DFT results

With PBEsol on r2SCAN+rVV10 geometries, we obtain for a freestanding (100)-oriented HfO2 thin film 6 cation layers thick, cut from the ferroelectric orthorhombic Pca2_1 phase (polar axis c, 1×2 cell, bare, doped with 1 La for Hf and 1 interstitial H per 51 Å² cell, dopants in the second cation layer) (remark: the same calculation in r2SCAN+rVV10 missed its lab check; includes a lasting rearrangement of the host; includes a move of the H to the surface; the doped film is only metastable with the dopants in the middle) a seg. energy w.r.t. mid-film (negative means favorable) of -0.428 eV per La.
Calculations on a freestanding (100)-oriented Hf0.5Zr0.5O2 thin film 6 cation layers thick, cut from the ferroelectric orthorhombic Pca2_1 phase (polar axis c, Hf and Zr in alternate planes, 1×2 cell, bare, doped with 2 La for Hf and 1 O vacancy per 51 Å² cell, dopants in the second cation layer at the face with the lower vacuum level before doping) with PBEsol on r2SCAN+rVV10 geometries (remark: the same calculation in r2SCAN+rVV10 missed its lab check; the doped film is only metastable with the dopants in the middle) yield a seg. energy w.r.t. mid-film (negative means favorable) of -0.162 eV per La.